Calculated properties

r2SCAN meta-GGA gives Cr2AgS4 (001) (C2/m) (thickness t = 10.5 Å) a net magnetic moment μ of 0.7 μB per atom.
r2SCAN meta-GGA predicts that a neutral vacant S site (VS) (site 4 of 6) in Zn7S6Te (R3m) (supercell of 42 atoms) has an average nearest-neighbor outward relaxation at the defect site of -0.225 Å and a maximum atomic displacement in the host lattice of 0.563 Å.
optB88-vdW predicts that substitutional As on the Pd site (AsPd) in TaPd2 (Immm) (1 out of 18) (remark: doubtful: it includes the strain energy of another functional's geometry) has a ΔE_sub of 0.8 eV.
HSE06 hybrid DFT predicts that a neutral vacant In site (VIn) (site 2 of 2) in YIn3Te4 (R-3m) (supercell size: 32 atoms, reference: pure elements) (remark: doubtful: it includes the strain energy of another functional's geometry) has a formation energy E_f of 0.0 eV.
r2SCAN meta-GGA predicts that Ti5Cu2Ni (I4/mmm) has a formation energy of 0.0 eV per atom.
HSE06 hybrid DFT predicts that substitutional I on the Te site (ITe) in Y4As3Te (P63/mmc) (1 out of 6) (remark: doubtful: it includes the strain energy of another functional's geometry) has a ΔE_sub of 1.2 eV.
HSE06 hybrid DFT predicts that Mg3CdTa2Pd18 (I4mm) has a theoretical E_gap of 0.0 eV.
HSE06 hybrid DFT predicts that BaCuBiAs (100) (P4/nmm) (thickness t = 8.7 Å) has a theoretical E_gap of 0.0 eV.
EAM (force field) predicts that Ag6Al (R-3) has a softest optical mode frequency at q = 0 (negative if unstable) of 88.44 1/cm.
DFT (PBEsol) gives substitutional Au on the Mo site (Au_{Mo}) in VMoO5 (P4/n) (1 out of 4) an a-axis length of 6.543 Å, a unit-cell parameter c of 4.413 Å, an average nearest-neighbor distance at the 4-coordinate dopant site of 2.172 Å and a volumetric strain based on volume per atom of -1.637 %.
r2SCAN meta-GGA predicts that Cs2NiPo2 (010) (Immm) (thickness t = 4.2 Å) has a surface energy of 0.4 J/m^2.
DFT (PBEsol) gives a neutral Rh-on-Nb antisite (RhNb) (site 5 of 5) in TaNb14Rh (P4/mmm) (supercell size: 32 atoms, reference: pure elements) a formation energy E_f of -0.8 eV.
HSE06 hybrid DFT predicts that neutral interstitial Cu (Cu_{i}) in MoCu3Te4 (P-43m) (supercell size: 32 atoms, reference: pure elements) (remark: doubtful: it includes the strain energy of another functional's geometry) has a formation energy E_f of 0.6 eV.
TASK predicts that the (100) surface of TlSbF6 (C2/m) (3.8 Å film) has an electron affinity χ of 2.9 eV.
r2SCAN meta-GGA predicts that SrAuP (11-20) (P63/mmc) (thickness t = 8.6 Å) has an electron affinity χ of 3.0 eV.
r2SCAN meta-GGA predicts that NaTl2CrCl6 (10-10) (P-3m1) (thickness t = 11.9 Å) has an electron affinity χ of 4.1 eV.
PET-OMAD-S+D3(BJ) (machine-learned potential) predicts that Cs2CaZn2SeS3 (Cm) has a Voigt–Reuss–Hill shear modulus of 22.00 GPa, a VRH-averaged elastic modulus E of 54.55 GPa, a max. Γ phonon freq. (computed cell) of 328.4 1/cm, a Cs2CaZn2S4–Cs2CaZn2Se4 mixing energy (C2/m endmembers as reference) of 1.087 meV/atom, a ν_H of 0.240 and a v_L (polycrystal) of 3.767 km/s.
MACE-MPA-0 (machine-learned potential) gives ZrRuNiIn (110) (F-43m) (thickness t = 4.5 Å) a surface energy of 1.3 J/m^2.
rev-vdW-DF2 gives FeNi6Ge (P4/mmm) a DOS near E_F (about ±0.4 eV) of 0.857 states/eV per atom, a spin polarization near the Fermi level of -33.22 % and a largest local spin magnetic moment μ_spin of 2.866 μB.
r2SCAN+D3(BJ)-ATM predicts that NbMo2Se6 (Cm) has a cell volume per atom of 21 Å3/atom.
HSEsol predicts that CuInSiO4 (Imma) has a theoretical largest energy gap near the Fermi level of 1.622 eV and a theoretical HOMO-LUMO gap of 1.622 eV.
r2SCAN meta-GGA gives a neutral interstitial O atom (O_{i}) in AuAg14Bi (Amm2) (supercell of 32 atoms) a maximum atomic displacement in the host lattice of 0.295 Å.
r2SCAN+SOC gives Pd8AuIn2 (001) (C2/m) (thickness t = 18.1 Å) a vacuum work function of 4.5 eV.
r2SCAN meta-GGA predicts that Cr substituting for Fe (site 4 of 4) in Fe4PtPd2Ni3 (P4mm) (25% Cr) has a DOS near E_F (about ±0.4 eV) of 0.804 states/eV per atom, a spin polarization near the Fermi level of -20.00 %, a net spin magnetization integrated over the cell of 13.63 μB and a largest local spin magnetic moment μ_spin of 3.205 μB.